First-principles data

## boron nitride in F-43m, #216, Be-C pair (Be<sub>B</sub>–C<sub>N</sub>), in its lowest form at each charge
HSE results
remark: not checked against measurements
acceptor ionization energy (0/-): 1.43 eV
linear pressure coefficient of ε(0/-1) − E<sub>VBM</sub>: -1 meV/GPa
linear pressure coefficient of E<sub>CBM</sub> − ε(0/-1): 4 meV/GPa

## rhombohedral lithium niobate in R3c, #161, Sn-for-Nb substitution
r2SCAN with HSE06 band edges results
remark: a charge may not be stable; the host's gap is unsure; the carriers probably lie mostly on the host's atoms; this method missed its lab check
double donor level (2+/+) above E<sub>v</sub>: 0.98 eV
double donor level (2+/+) below E<sub>c</sub>: 4.05 eV

## interstitial Sb atom in a-SiC:H with 42% H, mean over cells' lowest sites
DD-PBE0 on r2SCAN geometries results
remark: not checked against measurements; the glass is a bond-switching model
donor level (+/0) above E<sub>v</sub>: 1.50 eV
acceptor ionization energy (0/-): 2.67 eV

## beta-gallium(III) oxide, Hf-Li pair (Hf<sub>Ga</sub>–Li<sub>Ga</sub>), in its lowest form at each charge
HSEsol results
remark: not checked against measurements
acceptor ionization energy (0/-): 1.08 eV
linear pressure coefficient of ε(0/-1) − E<sub>VBM</sub>: -1 meV/GPa
linear pressure coefficient of E<sub>CBM</sub> − ε(0/-1): 45 meV/GPa

## cubic lanthana in Ia-3, #206, B-for-O substitution
DD-RSH-CAM results
remark: r2SCAN misplaces the host's 4f levels; an unsure finite-size correction; the host's gap may be too wide
transition level (5+/4+) above E<sub>v</sub>: 3.38 eV
transition level (5+/4+) below E<sub>c</sub>: 2.84 eV

## silicon carbodiimide nitride in Aea2, #41, Ru interstitial defect
HSE results
remark: a lower state may be missing; less sure for a partly filled d or f shell; the host's gap may be too narrow; this method missed its lab check
double donor level (2+/+) above E<sub>v</sub>: 1.68 eV
double donor level (2+/+) below E<sub>c</sub>: 4.10 eV
donor level (+/0) above E<sub>v</sub>: 2.54 eV
donor ionization energy (+/0): 3.25 eV

## InAl3As4 in P-43m, Ru on In's site, an ordered alloy
r2SCAN with HSE06 band edges results
remark: less sure for a partly filled d or f shell
donor level (+/0) above E<sub>v</sub>: 0.94 eV
donor ionization energy (+/0): 1.21 eV
acceptor ionization energy (0/-): 1.55 eV
acceptor level (0/-) below E<sub>c</sub>: 0.60 eV

## argutite (germania), Mo-for-Ge substitution, net spin 2 μB at charge 0 and 3 μB at charge -1
HISS results
remark: this method missed its lab check
acceptor ionization energy (0/-): 4.13 eV
acceptor level (0/-) below E<sub>c</sub>: 0.90 eV